DFT results

When Sn segregant at the O-terminated Rh(111)/SiO2(0001) coincidence interface (SiO2 as α-quartz) (most favorable segregation site, 1 solute per 0.81 nm², supercell with 13:4 surface cells, rotation angle 13.9°, in-plane strains in SiO2 of -1.5% and -1.5%) is calculated with r2SCAN meta-GGA (remark: an idealized interface, with no sites tried inside the SiO2), the nearest O neighbour distance from the Sn solute is 2.18 angstrom, the nearest Rh neighbour distance from the Sn solute is 2.66 angstrom, the q_Bader of the Sn solute is 1.17 e and the Voronoi cell volume of the Sn solute is 15.0 Å3.